Computed values

Formula & Theory & Remark & κ at room temperature in the Allen-Feldman model [W m-1 K-1] & Thermal diffusivity coefficient at room temperature [mm²/s] \\
\hline
amorphous Ta80Pb20 oxide & r2SCAN+rVV10 & a learned potential made the glass; this method failed its lab check; its conductivities tend to be low & 0.580 & 0.274 \\
amorphous Si56Mg44 oxynitride with 48% N & r2SCAN+rVV10 & a learned potential made the glass; this method failed its lab check; its conductivities tend to be low & 1.22 & 0.543 \\
amorphous zinc tin indium oxide (Sn/(Zn+Sn+In) = 0.26, In/(Zn+Sn+In) = 0.11) & r2SCAN+rVV10 & a learned potential made the glass; this method failed its lab check; its conductivities tend to be low & 0.795 & 0.301 \\
amorphous SiH (atomic ratio Si:H = 57:43, 1.769 g/cm3) & r2SCAN+rVV10 & a learned potential made the glass; this method failed its lab check; its conductivities tend to be low & 0.418 & 0.256 \\
amorphous Bi0.63Nb0.25Al0.12O1.75 & r2SCAN+rVV10 & a learned potential made the glass; this method failed its lab check; its conductivities tend to be low & 0.542 & 0.265 \\
amorphous Hf0.66Ta0.21Si0.13O2.1 & r2SCAN+rVV10 & a learned potential made the glass; this method failed its lab check; its conductivities tend to be low & 0.711 & 0.304 \\
amorphous In41Sn36Al23 oxide & r2SCAN+rVV10 & a learned potential made the glass; this method failed its lab check; its conductivities tend to be low & 0.790 & 0.322 \\